Ti(N(CH3)2)2(NH) adsorbed on N/Ti-terminated TiN(100)
functional: rev-vdW-DF2
shortest Ti-N distance (adsorbate Ti, surface N): 1.97 Å
nearest-neighbor distance from adsorbate Ti to surface Ti: 2.75 Å
shortest N-Ti distance (adsorbate N, surface Ti): 2.10 Å
longest titanium-nitrogen bond length in the adsorbate: 2.07 Å
longest carbon-nitrogen bond length in the adsorbate: 1.47 Å